DFT results

When tetragonal Ce<sub>2</sub>AgO<sub>2</sub>Se<sub>2</sub> (P-4m2) is calculated with r²SCAN, the first-neighbor distance r(Ce–O) is 2.33 Å and the first-neighbor distance r(Ag–Se) is 2.66 Å.
We ran HSE06 on monoclinic C<sub>13</sub>H<sub>8</sub>Cu<sub>2</sub>N<sub>3</sub>O<sub>4</sub> (Cc) and found that its highest Cu on-site moment magnitude within atom-centered spheres is 0.74 μ_B.
When monoclinic Y<sub>3</sub>Au<sub>4</sub>Ga<sub>2</sub> (C2/m) is calculated with r²SCAN, the interband contribution to ε<sub>2</sub> at 0.5 eV is 52, the interband contribution to ε<sub>2</sub> at 0.75 eV is 47, the interband contribution to ε<sub>2</sub> at 1 eV is 37, the interband contribution to ε<sub>2</sub> at 1.25 eV is 27, the interband contribution to ε<sub>2</sub> at 1.5 eV is 21 and the interband contribution to ε<sub>2</sub> at 2 eV is 12.
When monoclinic Ba<sub>3</sub>YU<sub>2</sub>O<sub>9</sub> (Cm) is calculated with r2SCAN+U, the conduction-band density-of-states effective mass is 11 m_e, the CB effective density of states at 300 K is 9.7e+20 cm^-3, the splitting between the lowest CB and the next like-spin CB is 0.00 eV, the effective mass of a hole (m*<sub>h</sub>) is 23 m_e, the m<sub>dh</sub>* is 13 m_e and the N<sub>V</sub> (300 K) is 1.1e+21 cm^-3.